Calculated properties

[r²SCAN] MoPd3 (#166): calculated density = 11.49 g/cc, formation energy with respect to competing phases = 55 meV atom⁻¹, cohesion energy = 4.50 eV/atom, DOS at E_F = 1.18 per eV per atom
[r²SCAN] δ-strontium metasilicate: calculated density = 3.84 g/cc, formation energy with respect to competing phases = 16 meV atom⁻¹, cohesion energy = 6.23 eV/atom [observed: SrSiO3 (hexagonal SrSiO3): density = 3.65 g/cm³ (single crystal)]
[r²SCAN] Zr2Fe3Si (#194): calculated density = 7.15 g/cc, formation energy with respect to competing phases = -4 meV atom⁻¹, cohesion energy = 5.46 eV/atom, DOS at E_F = 0.43 per eV per atom
[r2SCAN+rVV10] In3TeSe3 (#148): calculated density = 5.69 g/cc, formation energy with respect to competing phases = 109 meV atom⁻¹, cohesion energy = 3.15 eV/atom, DOS at E_F = 0.20 per eV per atom
[r²SCAN] strontium-intercalated graphite (SrC6): calculated density = 3.33 g/cc, formation energy with respect to competing phases = -8 meV atom⁻¹, cohesion energy = 6.86 eV/atom, DOS at E_F = 0.23 per eV per atom
[r2SCAN+rVV10] Li2Pt2Sn (#164): calculated density = 9.63 g/cc, formation energy with respect to competing phases = 188 meV atom⁻¹, cohesion energy = 4.26 eV/atom, DOS at E_F = 0.36 per eV per atom
[r²SCAN] Sc5S6 (#12): calculated density = 3.31 g/cc, formation energy with respect to competing phases = -30 meV atom⁻¹, cohesion energy = 5.65 eV/atom, DOS at E_F = 0.43 per eV per atom
[r²SCAN] Lu2CoAl3 (#194): calculated density = 7.63 g/cc, formation energy with respect to competing phases = -11 meV atom⁻¹, cohesion energy = 4.52 eV/atom, DOS at E_F = 0.42 per eV per atom
[r2SCAN+rVV10] Ti2ON2 (#1): calculated density = 4.46 g/cc, formation energy with respect to competing phases = 62 meV atom⁻¹, cohesion energy = 6.65 eV/atom
[r²SCAN] MgCu4Sn (#216): calculated density = 7.73 g/cc, formation energy with respect to competing phases = -23 meV atom⁻¹, cohesion energy = 3.54 eV/atom, DOS at E_F = 0.14 per eV per atom
[r²SCAN] BaAl3Si (#107): calculated density = 3.64 g/cc, formation energy with respect to competing phases = 48 meV atom⁻¹, cohesion energy = 3.77 eV/atom, DOS at E_F = 0.31 per eV per atom
[r²SCAN] Mg2Ta2O7 (#12): calculated density = 5.83 g/cc, formation energy with respect to competing phases = 86 meV atom⁻¹, cohesion energy = 6.60 eV/atom
[r²SCAN] ScHfSn (#194): calculated density = 8.76 g/cc, formation energy with respect to competing phases = 115 meV atom⁻¹, cohesion energy = 5.00 eV/atom, DOS at E_F = 1.03 per eV per atom
[r²SCAN] Hf4BN3 (#123): calculated density = 13.08 g/cc, cohesion energy = 7.38 eV/atom, DOS at E_F = 0.229 per eV per atom
[PBEsol] Co21Ge2B6 (#225): calculated density = 8.78 g/cc, formation energy with respect to competing phases = -9 meV atom⁻¹, DOS at E_F = 1.27 per eV per atom
[r²SCAN] dicalcium magnesium disilicate (#113): calculated density = 2.97 g/cc, formation energy with respect to competing phases = 21 meV atom⁻¹, cohesion energy = 6.15 eV/atom [observed: density = 2.938 g/cm³ (akermanite, tetragonal, 298 K)]
[r2SCAN+rVV10] Ag2AlBSe4 (#82): calculated density = 5.49 g/cc, formation energy with respect to competing phases = 33 meV atom⁻¹, cohesion energy = 3.81 eV/atom
[r2SCAN+U] Ba2Cu7(AsO4)6 (#2): calculated density = 5.13 g/cc, formation energy with respect to competing phases = -3 meV atom⁻¹
[r2SCAN+rVV10] BiAs2Te3 (P-3m1): calculated density = 7.03 g/cc, formation energy with respect to competing phases = 63 meV atom⁻¹, cohesion energy = 2.75 eV/atom, DOS at E_F = 0.05 per eV per atom
[r²SCAN] Li6MgPb2 (P-3m1): calculated density = 4.73 g/cc, formation energy with respect to competing phases = 24 meV atom⁻¹, cohesion energy = 2.20 eV/atom, DOS at E_F = 0.18 per eV per atom
[r²SCAN] La2Y2Rh3 (#199): calculated density = 7.46 g/cc, formation energy with respect to competing phases = 10 meV atom⁻¹, cohesion energy = 5.39 eV/atom, DOS at E_F = 0.55 per eV per atom
[r²SCAN] Zr2TaGe2 (#127): calculated density = 9.20 g/cc, formation energy with respect to competing phases = 19 meV atom⁻¹, cohesion energy = 6.21 eV/atom, DOS at E_F = 0.35 per eV per atom
[r2SCAN+D4] LiZrGe (#129): calculated density = 5.41 g/cc, formation energy with respect to competing phases = 10 meV atom⁻¹, DOS at E_F = 0.48 per eV per atom
[r2SCAN+U] galaxite (manganese aluminum oxide): calculated density = 4.15 g/cc, formation energy with respect to competing phases = -35 meV atom⁻¹ [observed: density = 4.12 g/cm³ (cubic, theoretical density)]
[r²SCAN] TiHg (P4/mmm): calculated density = 11.08 g/cc, formation energy with respect to competing phases = -33 meV atom⁻¹, cohesion energy = 2.69 eV/atom, DOS at E_F = 0.67 per eV per atom
[r²SCAN] Y5AsS4 (#71): calculated density = 4.93 g/cc, formation energy with respect to competing phases = 3 meV atom⁻¹, cohesion energy = 5.72 eV/atom, DOS at E_F = 0.41 per eV per atom
[r2SCAN+U] CsCuO2 (Cmcm): calculated density = 4.33 g/cc, formation energy with respect to competing phases = -30 meV atom⁻¹
[r²SCAN] CuMg2InS4 (#121): calculated density = 3.36 g/cc, formation energy with respect to competing phases = 28 meV atom⁻¹, cohesion energy = 3.82 eV/atom
[r2SCANh] SnMoO2 (#12): calculated density = 7.02 g/cc, formation energy with respect to competing phases = 198 meV atom⁻¹
[r2SCAN+U] HfVBr6 (#146): calculated density = 4.74 g/cc, formation energy with respect to competing phases = -13 meV atom⁻¹
[r2SCAN+rVV10] CaB2C6 (#42): calculated density = 2.18 g/cc, formation energy with respect to competing phases = 47 meV atom⁻¹, cohesion energy = 6.99 eV/atom
[r²SCAN] TaMo (#65): calculated density = 13.77 g/cc, formation energy with respect to competing phases = 94 meV atom⁻¹, cohesion energy = 6.90 eV/atom, DOS at E_F = 0.70 per eV per atom